DFT results

crystal  space group  method  K0 [GPa]  measured
magnesium zirconium nitride Mg2Zr2N  P-3m1  r²SCAN  83  -
lanthanum actinium nitride LaAcN2  Pna2_1  r2SCAN+rVV10  86  -
Ta3C2  R-3m  r²SCAN  292  -
lanthanum indium oxide La3InO6  R-3  r²SCAN  125  -
Mn3Ga4 intermetallic  C2/m  r²SCAN  78  -
strontium calcium lead oxide SrCaPb2O6  Pmn2_1  r²SCAN  126  -
calcium scandium silicide Ca2ScSi2  P4/mbm  r²SCAN  61  -
Ti3SiC2  P63/mmc  r²SCAN  193  bulk modulus 206 GPa (MAX phase)